Computed values

regular Zr-O bond near the interface of orthorhombic Hf₀.₅Zr₀.₅O₂(100) on amorphous SiO₂, 0.6 Å into the orthorhombic Hf0.5Zr0.5O2 from interface 1, total charge 0, reaction: Zr-O + H2O → Zr-OH + H-O / r²SCAN + harmonic transition-state theory (remark: one path at one site in one model; a route with other bond changes is lower; only H's modes are counted, with one too many at the saddle; no tunnelling; not checked against measurements) / hydrogen/deuterium rate ratio of the forward reaction at 125 °C: 2.6 / hydrogen/deuterium rate ratio of the forward reaction at 400 °C: 1.7 / hydrogen-to-deuterium isotope effect on the backward reaction rate at 125 °C: 2.3 / hydrogen-to-deuterium isotope effect on the backward reaction rate at 400 °C: 1.6
regular O atom near the interface of SiO2 on Si0.75Ge0.25(001) strained to Si, 0.5 Å into the amorphous SiO2 from interface 2, total charge +1, reaction: H in a bond of the channel → H on the interface's O / r²SCAN + harmonic transition-state theory (remark: one path at one site in one model; an end point may not be fully relaxed; the reactants have a lower arrangement; only H's modes are counted; no tunnelling; not checked against measurements) / hydrogen/deuterium rate ratio of the forward reaction at 125 °C: 2.7 / hydrogen/deuterium rate ratio of the forward reaction at 400 °C: 1.9